DFT results

Task: estimate the r2SCAN+rVV10//rev-vdW-DF2 result for the reaction Rh(hfac)(CO)2(g) + NH3(g) → Rh(s) + 2 CF3CHO(g) + HCN(g) + 2 CO(g) + 1/2 H2(g) (hfac: hexafluoroacetylacetonate) (remark: this method missed its lab check, putting depositions too far uphill).
Answer: electronic reaction energy ΔE<sub>r</sub> 4.66 eV, reaction free energy at 200 °C with each gas at 1 bar 1.50 eV, reaction free energy at 300 °C with each gas at 1 bar 0.92 eV and reaction free energy at 400 °C with each gas at 1 bar 0.35 eV

Task: estimate the RPBE//rev-vdW-DF2 result for the reaction 4 Ti(CH3)Cl3(g) + NH3(g) → TiN(s) + 3 TiCl4(g) + CH3(g) + 3 CH4(g) (remark: this method missed its lab check, putting depositions too far uphill).
Answer: electronic reaction energy ΔE<sub>r</sub> -2.58 eV, reaction free energy at 200 °C with each gas at 1 bar -3.29 eV, reaction free energy at 300 °C with each gas at 1 bar -3.42 eV and reaction free energy at 400 °C with each gas at 1 bar -3.54 eV

Q: What does RPBE//rev-vdW-DF2 give for the reaction 2 Co(acac)2(g) + 7 SiCl4(g) → Co2Si(s) + 6 SiCl2(g) + 6 C2H2(g) + 8 CO(g) + 16 HCl(g) (acac: acetylacetonate) (remark: this method missed its lab check, putting depositions too far uphill)?
A: The electronic reaction energy ΔE<sub>r</sub> is 40.41 eV, the reaction free energy at 200 °C with each gas at 1 bar is 17.01 eV, the reaction free energy at 300 °C with each gas at 1 bar is 12.77 eV and the reaction free energy at 400 °C with each gas at 1 bar is 8.53 eV.

Task: estimate the r2SCAN+rVV10//rev-vdW-DF2 result for MoF<sub>5</sub>(g) + 5/3 NH<sub>3</sub>(g) -> MoN(s) + 1/3 N<sub>2</sub>(g) + 5 HF(g) (remark: this method missed its lab check, putting depositions too far uphill).
Answer: electronic reaction energy ΔE<sub>r</sub> 1.33 eV, reaction free energy at 200 °C with each gas at 1 bar -0.29 eV, reaction free energy at 300 °C with each gas at 1 bar -0.59 eV and reaction free energy at 400 °C with each gas at 1 bar -0.89 eV